Computed values

We ran HSE06 hybrid DFT on NiGeO3 (space group R-3, no. 148) (temperature: 300) (remark: without scattering by spins) and found that its lattice thermal conductivity in its best direction at 300 K by the Boltzmann equation in HSE06 is 17.55 W/(m K), its mean lattice thermal conductivity with one isotope of each element at 300 K by the Boltzmann equation in HSE06 is 17.16 W/(m K), its lattice thermal conductivity along a at 300 K by the Boltzmann equation in HSE06 is 17.55 W/(m K), its lattice thermal conductivity along b at 300 K by the Boltzmann equation in HSE06 is 17.55 W/(m K) and its lattice thermal conductivity along c at 300 K by the Boltzmann equation in HSE06 is 15.27 W/(m K).
We ran r2SCAN meta-GGA on Mg2SbN(10-2) (space group P2/m, no. 10) and found that its surface energy is 0.7 J/m2.
When Pb4Sn2TaAsO13 (space group P21) is calculated with r2SCAN meta-GGA, the volume is 14 Å³/atom.
When NiGaAl2 (space group Pnma, no. 62) is calculated with r²SCAN, at 300 K with vibrations, the volume at 300 K with vibrations by r2SCAN is 14.65 Å³ per atom.
We ran r²SCAN+rVV10 on Hg2Cd(AsF6)F (space group P31c, no. 159) and found that its volume is 17 Å³/atom.
When Ba2CuWO6 (space group C2/m, no. 12) is calculated with r²SCAN+U, the net moment is 0.0 μB/atom.
We ran r2SCAN meta-GGA on Re4Al3 (space group P4/nmm, no. 129) and found that its net moment is 0.0 μB/atom.
When KMo2O4 (space group P-1, no. 2) is calculated with HSE06 hybrid DFT, the volume is 13 Å³/atom.
We ran DD-r²SCANH with spin-orbit coupling on CaTeO3 (space group P6_3mc, no. 186) and found that its excess of the least direct gap over the band gap by DD-r2SCANH is 0.00 eV.
When ScZrCN (space group P4/mmm) is calculated with r2SCAN meta-GGA, the volume is 12 Å³/atom.
We ran r²SCAN+rVV10 on RbNaNb2Se4 (space group R3m, no. 160) and found that its net moment is 0.0 μB/atom.
We ran DD-RSH-CAM with spin-orbit coupling on BiAsO3 (space group P2_1/c, no. 14) and found that its calculated band gap is 4.3 eV.
When In4As3P (space group Pmm2, no. 25) is calculated with r²SCAN+rVV10 (remark: without LO-TO splitting), the top optical phonon is 312 cm-1.
When YInTeSe (space group R3m) (temperature: 300) is calculated with r²SCAN+rVV10, the lattice thermal conductivity in its best direction at 300 K by the Boltzmann equation in r2SCAN is 1.28 W/(m K), the mean lattice thermal conductivity with one isotope of each element at 300 K by the Boltzmann equation in r2SCAN is 1.13 W/(m K), the share of the heat-carrying phonons' scattering that is by four-phonon collisions at 300 K by the Boltzmann equation in r2SCAN is 19.2 %, the free path beyond which half of the heat is carried at 300 K by the Boltzmann equation in r2SCAN is 8.2 nm, the lattice thermal conductivity along a at 300 K by the Boltzmann equation in r2SCAN is 1.28 W/(m K) and the lattice thermal conductivity along b at 300 K by the Boltzmann equation in r2SCAN is 1.28 W/(m K).
When D019 Ti3In (space group P6_3/mmc, no. 194) is calculated with r2SCAN meta-GGA, the Fermi velocity is 2.22 10⁵ m/s.
When Cu5S2Cl3 (space group Cm, no. 8) is calculated with r2SCAN meta-GGA, the volume is 19 Å³/atom.
We ran r2SCAN meta-GGA on LaWB4 (space group Pbam, no. 55) and found that its bulk modulus is 202 GPa.
We ran r2SCAN meta-GGA on Y4Si3H4Br4F10(1-11) (space group P-1, no. 2) and found that its surface energy is 0.4 J/m2.
When Au2InAlTe4 (space group I222, no. 23) is calculated with r2SCAN meta-GGA, the density is 6.71 g/cm³, the energy above competing phases is 8 meV/atom and the cohesive energy is 3.09 eV/atom.
When NbV2 (space group Fd-3m, no. 227) is calculated with revTPSS, the density is 7.24 g/cm³ and the states at Fermi level is 1.82 per eV per atom.
We ran HSE06 hybrid DFT on Al2SnTe (space group I-42d, no. 122) and found that its net moment is 0.0 μB/atom.
Experimentally, Al2TiO5 (orthorhombic, Cmcm) has a thermal conductivity of 2 W/(m K) (ceramic, 293 K). We ran HSE06 hybrid DFT on Al2TiO5 (space group Cc, no. 9) (temperature: 300) and found that its lattice thermal conductivity in its best direction at 300 K by the Boltzmann equation in HSE06 is 11.57 W/(m K), its mean lattice thermal conductivity with one isotope of each element at 300 K by the Boltzmann equation in HSE06 is 11.13 W/(m K), its share of the heat-carrying phonons' scattering that is by four-phonon collisions at 300 K by the Boltzmann equation in HSE06 is 5.2 %, its free path beyond which half of the heat is carried at 300 K by the Boltzmann equation in HSE06 is 45.3 nm, its lattice thermal conductivity along a at 300 K by the Boltzmann equation in HSE06 is 10.77 W/(m K) and its lattice thermal conductivity along b at 300 K by the Boltzmann equation in HSE06 is 11.23 W/(m K).
When Dy2V2O7 (space group Fd-3m, no. 227) is calculated with r²SCAN+U, the bulk modulus is 216 GPa.
When Cs2BeSnTe4 (space group C2/c, no. 15) (temperature: 300) is calculated with Boltzmann equation in r²SCAN, the mean lattice thermal conductivity at 300 K by the Boltzmann equation in r2SCAN is 0.32 W/(m K), the lattice thermal conductivity in its worst direction at 300 K by the Boltzmann equation in r2SCAN is 0.21 W/(m K), the ratio of the best direction's lattice thermal conductivity to the worst's at 300 K by the Boltzmann equation in r2SCAN is 1.89, the mean width of the phonons, as a share of their frequency, at 300 K by the Boltzmann equation in r2SCAN is 4.29 % and the share of the lattice thermal conductivity that is tunnelling between modes at 300 K by the Boltzmann equation in r2SCAN is 31.08 %.
We ran anisotropic Eliashberg theory in r²SCAN on V6CoGa (space group Pm-3, no. 200) (spin-orbit: if heavy) and found that its superconducting temperature by anisotropic Eliashberg theory in r2SCAN, with any correction for spin-orbit coupling is 20.6 K.
We ran r²SCAN+DMFT at 600 K with no U on the anions on NiGe(BO3)2 (space group R-3) and found that its photon energy at which an insulator's absorption reaches 5 per μm by DMFT is 5.1 eV, its solar absorptance of a 200 nm film by DMFT is 0.0 %, its absorption coefficient at 633 nm by DMFT is 0.0 per μm, its reflectance at 633 nm by DMFT is 10 % and its gap of the paramagnet in DMFT's optics is 4.4 eV.
We ran HSE06+D3 on HfTi3O8 (space group P-4m2, no. 115) and found that its calculated least direct gap is 3.82 eV, its density is 5.30 g/cm³ and its energy above competing phases is 37 meV/atom.
When AgCuGa2Te2Se2 (space group C2, no. 5) is calculated with HSE06 hybrid DFT, the calculated band gap is 1.2 eV.
When Cs2Rb8Cr11Te16 (space group P1, no. 1) is calculated with r2SCAN meta-GGA, the net moment is 0.1 μB/atom.
When GaGeSbO6 (space group P42nm) (temperature: 300, bands: hse06, carriers: electrons, doping: 19) is calculated with perturbation theory (r²SCAN), the electronic permittivity, as AMSET was given it is 4.1.
We ran HSE06, of the electrons alone, at long wavelengths on Na2NiC4 (space group C2/m, no. 12) and found that its birefringence is 0.609 and its refractive index is 2.055.
We ran DFT (PBEsol) on Ca3Cr2O8 (space group C2/c, no. 15) and found that its bulk modulus is 95 GPa.